{"formula": "the aqueous conversion of [Cr(C2H8NO)(OH)(H2O)4]³⁺ (octahedral, quartet, ligand bound by 1 alcohol OH, protonated at amine N and coordinated alcohol O) to [Cr(C2H7NO)(H2O)4]³⁺ (octahedral, quartet, ligand bound by 1 alcohol OH and 1 amine N, protonated at coordinated alcohol O)", "case": "balanced by liquid water; ligand, in any protonation state: ethanolamine", "xc": "r²SCAN-D4/SMD//B3LYP-D4 with no outer waters", "remark": "not checked against measurements", "ΔG⦵ at 25 °C [kJ/mol]": 7.1}
{"formula": "PdAl", "sg": "P213", "case": "interstitial C next to a vacancy of Al", "xc": "r²SCAN", "ΔV_rel, 216-site supercell [Å3]": -1.8, "nearest defect atom–Al distance [Å]": 2.06, "distance from the C defect atom to the center of the vacant site [Å]": 1.51, "Bader charge on the C point-defect atom [e]": -1.38}
{"formula": "4.9 H atoms nm⁻² on initially bare Si0.5Ge0.5(100) with p(2×2) buckled dimers", "case": "removal of one surface atom as GeH(g), 1.23 nm² supercell", "xc": "rev-vdW-DF2//r²SCAN+rVV10", "remark": "not checked against measurements; an upper bound; one random arrangement of the alloy", "ΔE_rem (minimum over sites found, any ligands supplied by the surface) [eV]": 5.39}
{"formula": "HfZrO4", "sg": "Cmmm", "case": "Se on O's site, on the 4j site with 2 Hf + 1 Zr neighbours at a mean 2.10 Å", "xc": "DD-RSH-CAM", "Se–O nearest-neighbour bond length for charge +6 [Å]": 1.65, "magnitude of the Se displacement from its lattice site for defect charge +6 [Å]": 1.75, "Se–O nearest-neighbour bond length for charge +4 [Å]": 1.73, "magnitude of the Se displacement from its lattice site for defect charge +4 [Å]": 1.68, "Se–Zr nearest-neighbour bond length for charge 0 [Å]": 2.50, "magnitude of the Se displacement from its lattice site for defect charge 0 [Å]": 0.70}
{"formula": "bare C54-TiSi2(001)", "case": "C atom (bonded to H and 2 C, and to Si of the surface) of intact adsorbed RuCp2, coverage 0.64 per nm²", "xc": "r²SCAN+rVV10", "remark": "the thin slab distorts; the surface is metastable, as it has a lower form; partly dissociated, with a bond stretched by over 18%; a bond of the surface opens", "d(C–H) [Å]": 1.11, "shortest C-C bond distance [Å]": 1.48, "maximum bond distance r_max(C–C) [Å]": 1.53, "adsorbate–substrate bond distance d(C–Si) [Å]": 1.97, "height h above the top non-H atom of the adsorbate-free slab [Å]": 2.0}
{"formula": "monoclinic zirconium oxide", "sg": "P21/c", "case": "ruthenium-on-zirconium substitution (Ru_Zr), charge 0, spin 1, about C1 symmetry, nucleus: O with 1 Ru at 1.89 Å and 2 Zr at 2.11 to 2.21 Å, 1.89 Å from the atom with the most spin", "xc": "DD-PBE0 on HSE06 geometries", "isotropic ¹⁷O hyperfine constant A_iso [MHz]": -5.69, "uniaxial hyperfine constant b of the oxygen-17 nucleus (A∥ = a + 2b) [MHz]": 7.57, "nuclear quadrupole coupling constant of ¹⁷O [MHz]": -3.89, "Voronoi spin population of the atom [electrons]": 0.172}
{"formula": "amorphous In-Ga-Zn oxide (In:Ga:Zn = 1:3:6)", "case": "hydroxyl's O at interstitial H (charge +1)", "xc": "LAK with a full core hole on r²SCAN geometries", "remark": "such values missed their lab check; a learned potential made the glass; some sites aren't minima in HSE06; some sites include a lasting rearrangement of the glass", "E_onset(defect) − E_onset(defect-free) for the O K edge of the same atom, averaged over 31 sites [eV]": 1.85, "shift of the O K-edge absorption threshold with respect to the same atom in the absence of the defect, minimum across 31 sites [eV]": 0.60, "shift in the O K-edge onset energy relative to the same atom in the defect-free structure, highest value among 31 sites [eV]": 2.36, "spread (1 s.d.) of the X-ray absorption onset shift at the oxygen K edge among 31 sites [eV]": 0.40, "mean change in the oxygen K-edge X-ray absorption onset energy of the same atom on introducing the defect (7 sites coordinated to 1 Ga and 1 Zn) [eV]": 1.64, "mean change in the oxygen K-edge X-ray absorption onset energy of the same atom on introducing the defect (3 sites coordinated to 1 Ga and 2 Zn) [eV]": 1.79}
{"formula": "h-boron nitride", "sg": "P63/mmc", "case": "beryllium–boron defect pair (Be_B–B_N), at the measured lattice, charge 0, spin 1/2, about Cs symmetry, nucleus: N with 3 B at 1.44 to 1.45 Å, 3.33 Å from the atom with the most spin, mean of 2 alike", "xc": "HSE06", "isotropic part of the nitrogen-14 hyperfine tensor [MHz]": 2.41, "¹⁴N anisotropic hyperfine constant b (A∥ = a + 2b) [MHz]": 0.80, "¹⁴N quadrupole coupling constant e²qQ/h [MHz]": -0.09, "Voronoi spin population of the atom [electrons]": 0.015, "PAW-sphere s spin population of the atom [electrons]": 0.001, "local p-channel spin population (PAW-sphere projection) [electrons]": 0.009}
{"formula": "Ge(111), with one H on each top Ge atom", "case": "etch step (*Ge)3Ge(OH) + H2O(g) + NH3(g) → (*Ge)2Ge(OH)2 + *GeH + NH3(g) (H2O breaking the Ge-Ge back bond, with NH3 as the proton's relay), 1.25 nm² cell", "xc": "transition-state theory on r²SCAN+rVV10", "remark": "this method missed its lab check on barriers", "log10(k/s⁻¹) for barrier crossing from the adsorbed state at 25 °C": -27.5, "log10(k/s⁻¹) for barrier crossing from the adsorbed state at 250 °C": -10.9, "log10(k/s⁻¹) for barrier crossing from the adsorbed state at 600 °C": -2.0}
{"formula": "Lu-doped polar orthorhombic HfO2 (Pca2₁) with Lu on 6.25% of cation sites and charge-compensating vacancies on 1.56% of O sites", "case": "(111) layer strained biaxially by -2%, random alloy modelled by a single Hf30Lu2O63 SQS, no domain walls, long axis as 1 and polarization direction as 3, fluorite taken as the nonpolar reference", "xc": "r²SCAN", "remark": "not checked against measurements", "stiffness coefficient C11 [GPa]": 421, "stiffness coefficient C22 [GPa]": 417, "stiffness coefficient C33 [GPa]": 414, "stiffness coefficient C23 [GPa]": 144, "stiffness coefficient C13 [GPa]": 138, "stiffness coefficient C12 [GPa]": 175}
{"formula": "amorphous Ga2O3", "case": "O atom (bonded to 3 Ga; 2.36 Å from the defect) at an O vacancy holding one H (charge -1; as H on metal; the missing O was bonded to 3 Ga; nearest metals Ga at 1.4 Å, Ga at 1.7 Å, Ga at 2.1 Å, Ga at 3.1 Å and Ga at 3.5 Å)", "xc": "r²SCAN", "remark": "such values missed their lab check; a learned potential made the glass; metals trap two of the electrons", "¹⁷O QCC (C_Q) [MHz]": 5.48, "EFG asymmetry parameter η": 0.23}
{"formula": "Si(001) 2x1 (rest of the surface covered with Cl)", "case": "reaction C2H2(g) → C2H2* (addition to dangling bonds; one C atom bonds to each site) at the two atoms of one dimer (bare Si and bare Si), cell area 2.36 nm²", "xc": "r²SCAN+rVV10", "C-Si distance at the transition state (a bond that the reaction forms, shorter of two) [Å]": 2.13, "C-Si distance at the transition state (a bond that the reaction forms, longer of two) [Å]": 3.19}
{"formula": "Mn-doped β-Ga2O3 (C2/m, 8.33% of Ga sites substituted, 3.2×10²¹ cm⁻³)", "case": "periodically repeated neutral dopants, site with 6 O neighbors and point symmetry m, r2SCAN lattice constants of the pristine host, no SOC", "xc": "TASK on r²SCAN geometries", "remark": "not checked against measurements; another form is close in energy, and other methods may prefer it", "host-core-aligned shift of the valence band maximum (VBM) with doping [eV]": 0.012, "unfolded spectral weight of the valence band maximum [%]": 81, "Mn character of the VBM [%]": 3.4, "valence band edge spin splitting (minority minus majority) [eV]": 0.000, "dopant-induced CB edge shift (host-core reference) [eV]": 0.212, "conduction-band-edge spectral weight after doping [%]": 96}
{"formula": "monoclinic hafnium dioxide", "case": "yttrium–niobium defect pair (Y_Hf–Nb_Hf), charge -1, spin 1/2, about C1 symmetry, nucleus: Nb with 7 O at 2.00 to 2.26 Å, part of the defect and with the most spin", "xc": "DD-PBE0 on HSE06 geometries", "remark": "transition-metal guests' couplings missed their lab check; much of the isotropic part may be the PAW potential's error; the PAW potential put a test molecule's isotropic part far off; the orbital term is left out, and may be large", "isotropic HFCC of niobium-93 [MHz]": -244}
{"formula": "Hf at the coincidence interface of Mo(110) with TiN(001)", "case": "substituting on the most open Mo site, one solute atom per 0.84 nm², matched at 12:10 surface cells, rotated by 26.2°, TiN strained by -1.9% and -4.1%", "xc": "r²SCAN", "remark": "not checked against measurements; an idealized interface, with no sites tried inside the TiN", "dopant or impurity segregation energy, bulk Mo substitutional site as zero (negative if trapped) [eV]": -0.45}
{"formula": "TiN(111), with a full layer of O in the places of the next N, and H on one O in three", "case": "reaction O-H* + Si2Cl6 → O-Si(SiCl3)Cl2* + HCl (first ligand exchange; SiCl3 = trichlorosilyl), 0.93 nm² supercell", "xc": "rev-vdW-DF2//r²SCAN+rVV10", "remark": "not checked against measurements", "reactant adsorption energy (negative if bound) [eV]": -0.61, "energy of the separated products relative to the separated reactants [eV]": -0.29, "reaction energy for the lowest-energy site found, between separated reactants and separated products [eV]": -0.43, "reaction energy to the adsorbed product state, referenced to the separated reactants, before desorption [eV]": -0.74, "E_des of the gaseous product [eV]": 0.45}
{"formula": "YF3(010) with one added YF3 unit", "case": "reaction Y* + 3 F* + 3 Sn(acac)2(g) → Y(acac)3(g) + 3 SnF(acac)(g) at the added Y atom (originally bonded to 6 F), 1.66 nm² cell", "xc": "HSE06-D3(BJ)//r²SCAN+rVV10", "remark": "r2SCAN+rVV10 missed its lab check on which materials etch", "ΔE_rxn per atom removed (overall reaction) [eV]": 1.19}
{"formula": "aqueous cleavage of the Si-Si bond of SiF-Si at a corner of a ten-atom cage cut from silicon and capped with H, as on a (111) face (a cluster model of silicon) by F⁻ with NH4⁺", "case": "associative mechanism, 3 additional explicit waters, preformed etchant complex at 1 mol/L", "xc": "PBE0-D3(BJ)/SMD//B3LYP-D4", "remark": "this method missed its lab check", "free energy of the pre-reaction complex with respect to the isolated reactants at 25 °C [kJ/mol]": 27.0, "activation free energy from the separated reactants to the first transition state (Si–F bond formation) at 25 °C [kJ/mol]": 39.6, "free energy of intermediate 1 (adduct) at 25 °C with respect to the separated reactants [kJ/mol]": 30.5, "Gibbs energy of the second transition state relative to the separated reactants (Si-O forms and Si-Si breaks, 25 °C) [kJ/mol]": 94.1, "relative free energy of the bond-cleaved second intermediate bearing a new group on its center (25 °C, sum of isolated reactants set to zero) [kJ/mol]": 85.1, "Gibbs free energy of TS3 (H transfer) relative to the separated reactants at 25 °C [kJ/mol]": 82.5}
{"formula": "reaction Ir(CH2CHCHCH2)(Cp)* → Ir(CH2CHCHCH2)* + (Cp)* on Ir(211) precovered with 7.7 CO per nm²", "case": "supercell area of 1.82 nm²", "xc": "harmonic transition-state theory on RPBE//rev-vdW-DF2", "remark": "the barrier may be too high, as the path starts above the reactants' lowest state; DFT didn't follow the whole path; may be too fast, as any rise to the separated fragments isn't counted", "log10 of the reactive sticking probability at 300 °C, assuming no blocking by the layer": -37.8}
{"formula": "wurtzite aluminium nitride", "case": "scandium–calcium defect pair (Sc_Al–Ca_Al), charge -1, atom: Ca with 4 N at 2.20 to 2.24 Å, part of the defect", "xc": "r²SCAN", "QTAIM atomic charge of Ca in the ground state [e]": 1.39}
{"formula": "amorphous InGaZnO4 (cooled at 3 K/ps)", "case": "O atom (of those within 4 Å) whose 1s level changes most at an O vacancy (charge +2)", "xc": "r²SCAN with a full core hole", "remark": "such values missed their lab check; a learned potential made the glass; some sites aren't minima in HSE06; some sites include a lasting rearrangement of the glass", "average shift in the center of gravity of the O K-edge absorption spectrum relative to the same atom without the defect (38 sites) [eV]": -0.09, "O K-edge XANES centroid shift vs. the same atom without the defect (min of 38 sites) [eV]": -0.52, "O K-edge absorption centroid shift relative to the same atom without the defect, maximum over 38 sites [eV]": 0.24, "O K-edge XAS centroid shift std. dev. (1σ, 38 sites) [eV]": 0.19, "shift of the intensity-weighted mean energy of the oxygen K-edge absorption from the same atom's defect-free value, averaged across the 4 sites where the absorber is bound to 2 In and 2 Ga [eV]": 0.03, "centroid shift of the O K-edge X-ray absorption, same atom with versus without the defect, mean over 5 sites bonded to 2 In, 1 Ga and 1 Zn [eV]": -0.15}
{"formula": "amorphous Al2O3 on amorphous SiO2", "case": "Si atom (bonded to 4 O at 1.56 to 1.82 Å; 2.4 Å from the defect's centre; 2.2 Å into the amorphous SiO2 from the interface) at interstitial O (charge +1; spin moment 1 μB; 0.1 Å into the amorphous Al2O3 from the interface) in a stack", "xc": "HSE06", "remark": "one small model of the interface; a lower structure may be missing", "ground-state intrinsic atomic orbital charge q_IAO of Si [e]": 1.84}
{"formula": "reaction Cu(acac)2(g) + 2/3 NH3(g) → Cu(s) + 2 CH3CCH(g) + 2 CH2CO(g) + 1/3 N2(g) + 2 H2O(g)", "case": "acac: acetylacetonate", "xc": "rev-vdW-DF2", "remark": "this method missed its lab check, putting depositions too far uphill", "reaction energy from total electronic energies [eV]": 6.09, "ΔG at 200 °C with each gas at 1 bar [eV]": 1.90, "ΔG at 300 °C with each gas at 1 bar [eV]": 1.12, "ΔG at 400 °C with each gas at 1 bar [eV]": 0.36}
{"formula": "a-In–Ga–Zn–O with cation ratio In:Ga:Zn = 3:1:1", "case": "In atom (bonded to 5 O; to 6 O without the defect; 2.33 Å from the defect) at an O vacancy holding one H (charge -1; as H on metal; the missing O was bonded to 3 In and 1 Ga; nearest metals Ga at 1.6 Å, In at 1.8 Å, In at 2.3 Å, In at 2.7 Å and In at 3.4 Å)", "xc": "r²SCAN", "remark": "not checked against measurements; a learned potential made the glass; metals trap two of the electrons, and in HSE06 such forms are almost never as stable as charge +1; without the cell's charged background, about 0.2 eV higher per unit of positive charge; with the core hole its sign may differ", "In 1s XPS binding energy shift (initial-state approximation) referenced to the mean of all In sites in the defect-free film [eV]": -0.01, "initial-state ΔBE(In 1s) vs. the same atom without the defect [eV]": 0.27}
{"formula": "a-In–Ga–Zn–O with cation ratio In:Ga:Zn = 1:3:2", "case": "O atom (bonded to 1 In, 2 Ga and 1 Zn; 2.91 Å from the defect) at an O vacancy (charge +2; the missing O was bonded to 3 Ga and 1 Zn; nearest metals Ga at 2.1 Å, Ga at 2.3 Å, Ga at 2.3 Å, Zn at 2.4 Å and Ga at 3.0 Å)", "xc": "r²SCAN", "remark": "such values missed their lab check; a learned potential made the glass", "¹⁷O QCC (C_Q) [MHz]": -2.16, "EFG asymmetry parameter η": 0.68}
{"formula": "NaCl-type Al0.75Sc0.25N with hafnium substituting for 2.08% of the cations and carbon for 2.08% of the anions", "case": "no applied stress, one SQS realization with cell contents Al35Sc12HfCN47", "xc": "r²SCAN+rVV10", "remark": "not checked against measurements", "a [Å]": 4.189}
{"formula": "gaseous Hf(NMe2)3(O2CH)⁻", "case": "doublet, anion of: tris(dimethylamido)(formato)hafnium", "xc": "ωB97X-D3(BJ)", "remark": "the ion is at best metastable", "highest dimethylamido-group spin population (Hirshfeld)": 0.01, "Hirshfeld spin population on the formato ligand": 0.91}
{"formula": "rhombohedral perovskite lanthanum aluminum oxide", "case": "lanthanum monovacancy (V_La), spin magnetic moments of 5 and 4 μB in charge states +2 and +1, respectively", "xc": "HSE06", "remark": "such values missed their lab check", "effective harmonic phonon energy of the q = +2 potential energy curve in the +2/+1 configuration coordinate diagram [meV]": 23, "energy released on relaxing charge state +1 from the equilibrium geometry of charge state +2 to its own [eV]": 0.98, "Huang-Rhys parameter for charge state +1, from the relaxed geometry of charge state +2": 29, "effective harmonic phonon energy of the q = +1 potential energy curve in the +2/+1 configuration coordinate diagram [meV]": 26, "emission bandwidth at 0 K for electron capture by a center of charge +2 [eV]": 0.42}
{"formula": "clean NiAl(110) surface with an adsorbed Re_5 cluster", "case": "most stable configuration found, no reaction with the surface", "xc": "RPBE", "remark": "the same calculation in r2SCAN+rVV10 missed its lab check", "E_b/n relative to isolated adatoms (positive = attractive) [eV]": 1.73, "ΔE for detaching one adatom to infinite separation on the surface [eV]": 1.76, "formation energy per atom with respect to bulk metal [eV]": 1.96, "average energy per atom needed to remove all atoms of the cluster from the surface to vacuum as free atoms [eV]": 5.08, "energy required to break up into separate 3- and 2-atom clusters on the surface [eV]": 3.27}
{"formula": "diamond(111), with one H on each top C atom, after adsorbing 2.3 O per nm²", "case": "reaction O(g) → O(surface), 0.88 nm² supercell", "xc": "rev-vdW-DF2//r²SCAN+rVV10", "remark": "r2SCAN+rVV10 missed its lab check on metals", "ΔE_r averaged over coverage from 0 to this value [eV]": -4.77}
{"formula": "gas-phase silylation reaction MoO2Br2 + Si2Cl6 → MoO2(SiCl3)Br + SiBrCl3", "xc": "PBE0-D3(BJ)//ωB97X-D3(BJ)", "remark": "not checked against measurements; a species has a lower, rearranged form", "ΔH_rxn at 298 K [kJ/mol]": 41.2}
{"formula": "interstitially incorporated Ag in amorphous La2O3", "case": "-1 charge state, Fermi level at the middle of the gap, averaged over supercells using the most stable site in each", "xc": "r²SCAN+rVV10 on r²SCAN geometries", "remark": "not checked against measurements; a learned potential made the glass; the glass settled further in some cells", "E_sol (ref. bulk Ag) [eV]": 1.59, "solution energy relative to a free Ag atom [eV]": -1.58}